DFT results

r2SCAN meta-GGA gives an O atom (bonded to 4 In; 2.58 Å from the defect) at interstitial H (charge -1; as H on metal; nearest metals In at 1.8 Å, In at 2.3 Å, In at 2.5 Å, In at 2.5 Å and In at 3.2 Å) in amorphous In2O3 (remark: such values missed their lab check; a learned potential made the glass; usually not the lowest form at this charge) a ¹⁷O quadrupole coupling constant (C_Q) of -2.67 MHz and a quadrupolar asymmetry of 0.67.

r2SCAN meta-GGA predicts that 15 atomic layers of Ta-terminated rocksalt TaN(111) between CsCl-type NiAl(110) leads (stack listed bottom to top, 8:11:8 surface unit cells, maximum strain 2.4%, twist between close-packed rows of successive crystals 8° then 8°) (remark: an idealized interface; a layer is distorted or partly rebuilt; a lower structure may exist) has a net Bader charge per unit area on the bottom NiAl layer of -1.5 e/nm², a net charge per unit area of the TaN from Bader analysis of 3.1 e/nm² and a net areal Bader charge of the upper NiAl layer of -1.5 e/nm².

HSE06 on r2SCAN+rVV10 geometries gives B3 (zinc blende) Al0.75Sc0.25N containing 6.25 at.% substitutional Mg (cation-site basis) and 2.08% compensating V_N (N-site basis) (stress-free, Al33Sc12Mg3N47 SQS supercell, one configuration) (remark: not checked against measurements) a valence-band maximum relative to that of the wurtzite phase, aligned at the anions of -0.15 eV and a ΔE_c relative to wurtzite (anion-aligned) of -1.09 eV.

r2SCAN+rVV10 with HSE06 band edges gives Sn_Se in 2H-molybdenum diselenide in P6_3/mmc a zero-phonon line for electron capture in charge state 0 of 0.75 eV, a structural relaxation energy after a defect of charge 0 captures an electron of 0.09 eV, an avg. phonon energy (e⁻ capture at q = 0) of 22 meV, a lower bound on the Huang–Rhys factor S for electron capture in charge state 0 of 4.1, a classical barrier for electron capture by multiphonon emission at a center of charge 0 of 1.20 eV and a luminescence band width at 300 K for capture of an electron by the defect with charge 0 of 0.17 eV.

ωB97M-V/SMD//B3LYP-D4 predicts that the first transition state in the aqueous cleavage of the Hf-O bond of Hf(OH)3-OZr(OH)3 (a cluster model of doped or mixed HfO2) by HF with H3O⁺ (3 further explicit waters, etchant at 1 mol/L, its parts already together, a path on which the metal first binds the new group; at this point: Hf-F forms) has a Hf-O Wiberg bond order (bond to the leaving group) of 0.95, an IAO charge on the central Hf atom of 1.80 e, a leaving O atom charge (IAO) of -0.80 e and a Wiberg bond order of the Hf–F bond being formed of 0.10.

RPBE-D3//r2SCAN+rVV10 predicts that Zr(NMe2)4 adsorbed on amorphous HfO2 with 6.7 OH per nm² (coverage 0.84 per nm², reacted: ZrC8H25N4 (with H from the surface, on Hf and O)) (remark: not checked against measurements; one small patch, and a learned potential made the glass; other products may be lower) has a reactive chemisorption energy, gas-phase reference (negative = exothermic) of -2.44 eV.

optB88-vdW//rev-vdW-DF2 predicts that C-adsorbed δ-Ni2Si(100) (Ni termination, axis order b < a < c) (supercell area of 1.05 nm²) (remark: not checked against measurements; the surface itself rearranges) has a mean formation energy per adsorbate at 3.8 per nm², against CH4(g) and H2(g) of 2.67 eV and a mean formation energy per adsorbate at 5.7 per nm², against CH4(g) and H2(g) of 2.74 eV.

PBEsol ΔSCF on r2SCAN+rVV10 geometries gives a surface Si atom (bonded to 3 Si, and to O of the adsorbate; level with the adsorbate-free surface's top heavy atom) beside reacted butanal (turned into C4H9O (with H from the slab, on Si)) on (2×1)-reconstructed Si(100) surface with each dimer atom capped by one H (coverage 0.85 × 10¹⁴ cm⁻²) (remark: other products may be lower) a Si 2p3/2 core ionization energy (relative to the vacuum level of the surface with no adsorbate, calibrated using one experimental peak) of 104.73 eV and a Si 2p3/2 binding energy shift relative to the substrate peak of 0.74 eV.

PBEsol on rescaled r2SCAN geometries gives cleavage on the (311) plane of TiN in Fm-3m (cut between atomic planes 0.64 Å apart, with N outermost on one side and Ti on the other) (remark: not checked against measurements) an ideal work of separation to form two surfaces relaxed with (1×1) periodicity of 5.64 J m⁻², an unrelaxed cleavage energy (total for both faces) of 7.11 J m⁻² and a maximum traction under rigid separation (estimated at the r2SCAN peak-traction opening) of 45.8 GPa.

ωB97M-V//ωB97X-D3(BJ) predicts that the process AlHCl(g) + e⁻ → AlCl(g) + H⁺(g) + 2e⁻ (remark: not checked against measurements) has a thermochemical threshold at 0 K of 14.79 eV.

LAK on r2SCAN geometries gives an O atom (bonded to 2 Ga and 1 Zn; 3.42 Å from the defect) at interstitial H (charge -1; as H on metal; nearest metals Ga at 1.7 Å, Ga at 1.8 Å, Ga at 3.2 Å, Ga at 3.3 Å and Ga at 3.6 Å) in amorphous Ga-Zn oxide (Ga:Zn = 2:1) (remark: such values missed their lab check; a learned potential made the glass; usually not the lowest form at this charge; includes a lasting rearrangement of the glass) a ¹⁷O quadrupole coupling constant (C_Q) of 3.92 MHz.

ωB97M-V//r2SCAN+rVV10 predicts that the ligand transfer F* + HBr → Br* + HF, which hands Br to a top Zr atom (originally bonded to 5 F and 3 O) on fluorinated monoclinic ZrO2(-111), with 18.0 F per nm² (1.33 nm² cell) (remark: r2SCAN+rVV10 missed its lab check on barriers; no saddle was found; the ligand ends on another atom; the starting site has a lower form; the surface is metastable, as it has a lower form) has an intrinsic barrier from the adsorbed state of 0.67 eV.